Calculated properties

bare Cu(111) surface, reaction Co(CO)3(NO) → Co(CO)2(NO)* + CO*, slab cell with a surface area of 0.88 nm² | r2SCAN+rVV10 | Bader charge of the reacting Cu atom at the transition state 0.10 e | Bader charge of the reacting Co atom at the transition state 0.68 e | Bader charge of the reacting C atom at the transition state 0.78 e
rutile-type TiO<sub>2</sub> with 2 Al and 1 Mo substituted on the Ti sublattice per 8-formula-unit cell, most stable configuration found, fully relaxed cell, orthorhombic Imm2, parent rutile axes with a ≤ b, monodomain, constant strain, T = 0 K | DFT-LDA (remark: the same calculation in r2SCAN+rVV10 missed its lab check; the cell is polar, so this may be a frozen ferroelectric's response; undoped rutile TiO2 comes out much too soft) | lowest principal static permittivity 31.5 | middle principal static permittivity 39.5 | highest principal static permittivity 50.9
the reaction SiH3SiH2* → SiH3* + SiH2* on Si-terminated CoSi2(111) | rev-vdW-DF2 (remark: not checked against measurements; a bond is so stretched that an adsorbate may be little more than its pieces) | reaction energy (each species adsorbed separately) -0.35 eV
gas-phase reaction SiF(OH)3 → Si(OH)3 + F | r2SCAN-D4//PBE0-D3(BJ) | bond dissociation enthalpy at 298 K 665.0 kJ/mol
gas-phase reaction GaF2Cl → GaF2 + Cl | r2SCAN-D4//PBE0-D3(BJ) (remark: not checked against measurements) | bond dissociation enthalpy at 298 K 396.2 kJ/mol
monoclinic GaInO<sub>4</sub>Zn [P2/m], chromium dopant on a gallium site, Ga and Zn ordered in rows, charge +1, spin 1, about Cs symmetry, nucleus: In with 6 O at 2.14 to 2.23 Å, 3.61 Å from the atom with the most spin, mean of 2 alike | r2SCAN on HSE06 geometries (remark: the isotropic part lacks core polarization) | isotropic ¹¹⁵In hyperfine coupling a 24.2 MHz | axial ¹¹⁵In hyperfine coupling b (A∥ = a + 2b) 1.37 MHz
adsorbate-free β-Si<sub>3</sub>N<sub>4</sub>(0001), Al atom (bonded to 3 N of the surface) of reacted AlMe2Cl (split into Al (on N), 2 × CH3 (on Si) and Cl (on Si)), coverage = 0.67/nm2 | r2SCAN ΔSCF on r2SCAN+rVV10 geometries (remark: not checked against measurements; the surface is metastable, as it has a lower form; other products may be lower) | core-level Al 2p3/2 binding-energy shift (relative to Al bonded to 2 C and Cl in gaseous AlMe2Cl) -0.04 eV | initial-state part of the Al 2p3/2 shift (relative to Al bonded to 2 C and Cl in gaseous AlMe2Cl) 1.68 eV | final-state (screening) part of the Al 2p3/2 shift (relative to Al bonded to 2 C and Cl in gaseous AlMe2Cl) -1.72 eV
otherwise H-covered Si(001)-2×1, with one P atom in the nearest like top site that isn't bonded to the site, reaction Cl* + H* → HCl(g) (recombinative desorption) at the two atoms of one dimer (Si-Cl and Si-H), no H on P, 2.36 nm² cell | HSE06-D3(BJ)//r2SCAN+rVV10 (remark: not checked against measurements; a bare dimer is flat rather than buckled in some state) | reaction energy (to the separated products) 2.99 eV | reaction energy (to the adsorbed products, before desorption) 2.82 eV | desorption energy of the gaseous product 0.17 eV
bare NiSi(010), in the setting Pnma, whose b is the shortest axis, O atom (bonded to 2 Si and Ni of the surface) of reacted O3 (split into O (on Si) and 2 × O (on Ni and Si)), coverage 0.89 per nm² | r2SCAN+rVV10 (remark: the thin slab distorts; the surface is metastable, as it has a lower form; other products may be lower) | shortest bond length O-Si (to the surface) 1.71 Å | longest bond length O-Si (to the surface) 1.74 Å | bond length O-Ni (to the surface) 2.15 Å | height above the adsorbate-free surface's top heavy atom 1.0 Å
cubic diamond (C), arsenic at a substitutional site, net charge +1 e | HSE06 hybrid DFT (remark: from a small supercell, whose images affect the defect strongly) | distance from As to C (the 4 nearest C) 1.76 Å | stretching force constant between As and C (the 4 nearest C) 31.9 eV/Å²
rupture of the silicon–carbon bond of the low-k organosilicate model compound Si(OH)<sub>3</sub>-CH<sub>3</sub> by H<sub>3</sub>PO<sub>4</sub> in an aqueous medium, 3 extra explicit H2O, [etchant] = 1 M, dissociative mechanism | LC-ωPBE-D3(BJ)/SMD//B3LYP-D4 (remark: this method missed its lab check; the change with temperature is unreliable) | log10 of the Eyring rate per bond in s⁻¹ (80 °C, 1 mol/L of etchant) -14.1 | log10 of the Eyring rate per bond in s⁻¹ (160 °C, 1 mol/L of etchant) -11.1
gas-phase ion-pair dissociation e⁻ + ReOCl<sub>3</sub> → ReOCl<sub>2</sub>⁺ + Cl⁻ + e⁻ | PBE0-D3(BJ)//ωB97X-D3(BJ) (remark: not checked against measurements; a ground state's spin is unsure) | thermochemical threshold energy at 0 K 8.65 eV
hexagonal Zr [P6<sub>3</sub>/mmc], silicon hopping between interstitial positions | r2SCAN meta-GGA (remark: not checked against measurements) | solution energy at the highest saddle (against bulk Si) 0.84 eV
4H-structured SmScO<sub>3</sub>, at zero stress | GGA-PBEsol (remark: not checked against measurements; the 4H hexagonal cell's phonons weren't tested) | energy relative to the perovskite phase 555.8 meV per formula unit
CHNH<sub>2</sub>* dissociation to CHNH* + H* at the (111) surface of platinum | rev-vdW-DF2 (remark: not checked against measurements) | reaction energy (each species adsorbed separately) 0.17 eV
H + ZnCl<sub>2</sub> → HCl + ZnCl (abstraction, gas phase) | r2SCAN-D4//ωB97X-D3(BJ) | reaction enthalpy at 298 K -4.6 kJ/mol
the reaction Zn(C2H5)2* + MoO2I2* → Zn(C2H5)2I* + MoO2I* on Mo(110) | r2SCAN+rVV10//rev-vdW-DF2 (remark: the same calculation in rev-vdW-DF2 missed its lab check; only an estimate, as no saddle converged; a reactant or product has no intact minimum) | activation barrier from the separately adsorbed reactants 1.06 eV
cyclo[CH(CH(CH3)2)CH2CH2CH(CH3)CH2CH2] adsorbed on Ru(0001) | rev-vdW-DF2 (remark: this method missed its lab check) | adsorption energy (negative if bound) -1.10 eV | formation energy (against CH4(g) and H2(g)) 5.13 eV
substitutional N on the O site in amorphous In-Ga-O (In:Ga = 1:1), net defect charge 0, nitrogen forming bonds of 1.90 and 1.91 Å to gallium and 2.19 Å to indium | r2SCAN meta-GGA (remark: a learned potential made the glass) | Bader charge of that N -1.16 e
gas-phase reaction Ti(CH3)2Cp2 → Ti(CH3)2Cp + Cp | r2SCAN-D4//PBE0-D3(BJ) (remark: not checked against measurements) | reaction enthalpy at 298 K 320.9 kJ/mol
the reaction AlH(N(CH3)2)* → AlH* + N(CH3)2* on Al/Ir-terminated IrAl(110) | harmonic transition-state theory on r2SCAN+rVV10//rev-vdW-DF2 (remark: the same calculation in rev-vdW-DF2 missed its lab check on barriers; the barrier may be far too high, as the path may not begin at the reactant's lowest pose) | log10 of the backward rate constant in s⁻¹ (300 °C, per site at unit coverages) 9.8
a-In-Zn-O (cation ratio In:Zn = 2:1), O atom (bonded to 2 In and 1 Zn at 1.91 to 2.12 Å), defect-free quenched configuration #1 | LAK on r2SCAN geometries (remark: such values missed their lab check; a learned potential made the glass) | quadrupole coupling C_Q of ¹⁷O 4.19 MHz
intermediate of the gas-phase ligand exchange Ni(CH2CHCH2)Cp + Al(CH3)3 → Ni(CH2CHCH2)(CH3) + Al(CH3)2Cp, singlet, with both the reactant and the product bonds | ωB97M-V//ωB97X-D3(BJ) (remark: not checked against measurements) | enthalpy at 298 K relative to the separated reactants -15.5 kJ/mol
H interstitial in amorphous In-Zn-O (In:Zn = 5:1), Fermi level at the conduction band edge, relative to ½H<sub>2</sub> | DD-PBE0 (remark: a learned potential made the glass; not checked against measurements; some of its traps are shallow in r2SCAN, and may ionise in a larger cell) | standard deviation over sites of the formation energy (charge -1) 0.47 eV